Calculated properties

Q: What does DFT-r2SCAN give for Cu2BaP2 (P4/nmm)?
A: The lattice constant a is 4.290 Å, the lattice constant c is 9.910 Å, the density is 5.943 g/cm³, the mean distance to the nearest neighbour is 2.602 Å and the shortest distance between two atoms is 2.398 Å.

Q: What does PBEsol+U give for Ba substituting for Sr in SrCaN4 (C2) (1 in 4)?
A: The density of states within about 0.4 eV of the Fermi level is 0.447 states/eV per atom.